Calculated properties

Crystal & Symmetry & System & Method & Remark & Defect formation energy [eV] \\
\hline
Al$_{2}$CdS$_{3}$Se & No. 1 & neutral aluminum self-interstitial, 35-atom cell, μ$_{i}$ = μ$_{i}$(pure element) & hybrid DFT (HSE06) & - & 3.14 \\
Han purple (BaCuSi$_{2}$O$_{6}$) & No. 139 & neutral vacant silicon site, 40-atom cell, μ$_{i}$ = μ$_{i}$(pure element) & DFT (r2SCAN) & - & 12.80 \\
Cu-In compound CuIn & No. 87 & neutral helium in an interstitial position, In-rich case, periodic cell with 24 atoms & DFT (r2SCAN) & - & 0.92 \\
indium gallium selenide (InGaSe$_{2}$) & No. 156 & neutral vacant gallium site (site 2 of 2), 32-atom cell, μ$_{i}$ = μ$_{i}$(pure element) & PET-OMat-S+D3(BJ) (machine-learned potential) & - & 1.96 \\
In3Al5PAs7 & Pm & neutral P interstitial, 32-atom cell, from the pure elements & DFT (r2SCAN) & - & 3.19 \\
ScGe$_{2}$TaO$_{8}$ & No. 82 & neutral vacant oxygen site (site 2 of 2), 24-atom cell, μ$_{i}$ = μ$_{i}$(pure element) & hybrid DFT (HSE06) & - & 3.87 \\
La-Co-Sn compound La$_{5}$CoSn & No. 123 & neutral antisite cobalt on the tin sublattice, 28-atom cell, μ$_{i}$ = μ$_{i}$(pure element) & hybrid DFT (HSE06) & doubtful: it includes the strain energy of another functional's geometry & 4.00 \\
hafnium platinum sulfide (HfPtS$_{4}$) & No. 164 & neutral vacant platinum site, 24-atom cell, μ$_{i}$ = μ$_{i}$(pure element) & PET-OMat-S+D3(BJ) (machine-learned potential) & - & 3.84 \\
Zr$_{2}$Hf$_{3}$S$_{6}$Te$_{4}$ & No. 1 & neutral antisite tellurium on the sulfur sublattice (site 6 of 6), 30-atom cell, μ$_{i}$ = μ$_{i}$(pure element) & optB88-vdW & doubtful: it includes the strain energy of another functional's geometry & 1.21 \\
Al$_{4}$PAs$_{3}$ & No. 121 & neutral antisite aluminum on the arsenic sublattice (site 2 of 2), 64-atom cell, μ$_{i}$ = μ$_{i}$(pure element) & DFT-PBEsol & - & 3.87 \\
La-Sc-Zn compound LaSc$_{2}$Zn & No. 123 & neutral antisite lanthanum on the scandium sublattice, 32-atom cell, μ$_{i}$ = μ$_{i}$(pure element) & hybrid DFT (HSE06) & doubtful: it includes the strain energy of another functional's geometry & 0.24 \\
yttrium copper phosphide (YCu$_{4}$P$_{2}$) & No. 136 & neutral antisite copper on the yttrium sublattice, 28-atom cell, μ$_{i}$ = μ$_{i}$(pure element) & hybrid DFT (HSE06) & doubtful: it includes the strain energy of another functional's geometry & 4.05 \\
calcium platinum phosphide (CaPt$_{3}$P) & No. 6 & neutral vacant calcium site, 30-atom cell, μ$_{i}$ = μ$_{i}$(pure element) & PET-MAD-S 1.6 (machine-learned potential) & - & 4.06 \\
yttrium gold copper silicide (Y$_{2}$AuCuSi$_{2}$) & No. 187 & neutral vacant copper site, 24-atom cell, μ$_{i}$ = μ$_{i}$(pure element) & DFT-PBEsol & - & 1.34 \\
Si$_{5}$C$_{3}$ & No. 156 & neutral vacant silicon site (site 3 of 5), Si-rich case, periodic cell with 32 atoms & rMS-RPBEl & doubtful: it includes the strain energy of another functional's geometry & -2.26 \\
La-Au-Cu compound La$_{3}$Au$_{2}$Cu$_{4}$ & No. 12 & neutral antisite lanthanum on the gold sublattice, 27-atom cell, μ$_{i}$ = μ$_{i}$(pure element) & r2SCAN+SOC & doubtful: it includes the strain energy of another functional's geometry & 2.49 \\
Pt-Cu-Al compound Pt$_{3}$CuAl$_{2}$ & No. 123 & neutral antisite copper on the aluminum sublattice, 24-atom cell, μ$_{i}$ = μ$_{i}$(pure element) & r2SCAN+SOC & - & 1.08 \\
mercury phosphide (HgP$_{2}$) & No. 164 & neutral vacant phosphorus site, P-rich case, periodic cell with 27 atoms & PET-MAD-S 1.6 (machine-learned potential) & doubtful: it includes the strain energy of another functional's geometry & 1.94 \\
Sn$_{6}$Ge$_{9}$Si & No. 8 & neutral tin self-interstitial, 32-atom cell, μ$_{i}$ = μ$_{i}$(pure element) & DFT (r2SCAN) & - & 2.23 \\
SrAuBi & F-43m & neutral Sr vacancy, 24-atom cell, from the pure elements & GAM & - & 1.77 \\
gallium aluminum phosphide (GaAl$_{5}$P$_{6}$) & No. 146 & neutral vacant aluminum site (site 2 of 3), 48-atom cell, μ$_{i}$ = μ$_{i}$(pure element) & DFT (r2SCAN) & - & 5.39 \\
magnesium scandium tin nitride (MgSc$_{2}$SnN$_{4}$) & No. 25 & neutral vacant tin site, 32-atom cell, μ$_{i}$ = μ$_{i}$(pure element) & MACE-MPA-0 (machine-learned potential) & - & 4.68 \\
Sr-Mg-Cu compound SrMgCu$_{2}$ & No. 194 & neutral vacant copper site, 32-atom cell, μ$_{i}$ = μ$_{i}$(pure element) & r2SCAN+SOC & doubtful: it includes the strain energy of another functional's geometry & 0.47 \\
GaGe$_{2}$Sb & No. 122 & neutral vacant germanium site, 32-atom cell, μ$_{i}$ = μ$_{i}$(pure element) & DFT (r2SCAN) & - & 1.19 \\
lanthanum palladium silver antimonide (La$_{2}$Pd$_{4}$AgSb$_{3}$) & No. 115 & neutral vacant antimony site (5-fold site), 30-atom cell, μ$_{i}$ = μ$_{i}$(pure element) & DFT-PBEsol & - & 2.15 \\
indium gallium aluminum phosphide (InGa$_{6}$AlP$_{8}$) & No. 1 & neutral antisite aluminum on the gallium sublattice (site 5 of 6), 32-atom cell, μ$_{i}$ = μ$_{i}$(pure element) & DFT (r2SCAN) & - & -0.15 \\
RbH$_{4}$VO$_{2}$F$_{4}$ & No. 15 & neutral vacant hydrogen site (site 2 of 2), 24-atom cell, μ$_{i}$ = μ$_{i}$(pure element) & r2SCAN+D3(BJ) & - & 1.19 \\
Mg-Au-Ag compound MgAu$_{5}$Ag$_{2}$ & No. 12 & neutral antisite silver on the magnesium sublattice, 32-atom cell, μ$_{i}$ = μ$_{i}$(pure element) & PET-OMat-S (machine-learned potential) & - & 1.45 \\
zirconium tantalum vanadium germanide (ZrTaV$_{2}$Ge$_{2}$) & No. 99 & neutral antisite tantalum on the vanadium sublattice, 24-atom cell, μ$_{i}$ = μ$_{i}$(pure element) & PET-OMAD-S (machine-learned potential) & - & 0.34 \\
In5GaAs4Sb2 & Pmm2 & neutral As vacancy (site 2 of 4), 24-atom cell, from the pure elements & optPBE-vdW & doubtful: it includes the strain energy of another functional's geometry & 1.94 \\
Hf-Ir-Ga compound HfIrGa$_{5}$ & No. 123 & neutral antisite gallium on the iridium sublattice, 28-atom cell, μ$_{i}$ = μ$_{i}$(pure element) & DFT-PBEsol & - & 2.59 \\
Zn3GeSb4 & I-42m & neutral Sb-on-Zn antisite (site 1 of 2), 32-atom cell, from the pure elements & PET-OMAD-S (machine-learned potential) & - & -0.29 \\